crystal, system, method, remark, "electron affinity from the bulk CBM, averaged over both surfaces [eV]"
freestanding (100)-oriented nonpolar Pbcn ZrO₂ thin film with a thickness of 6 cation layers, "HF adsorbed on both surfaces at 1 per 29 Å² each, indexed to lattice parameters 5.0, 5.6 and 5.2 Å", r2SCAN+rVV10, not checked against measurements; the Pbcn crystal isn't quite a minimum; sensitive to the arrangement of H; the k-mesh can miss a band edge, 3.38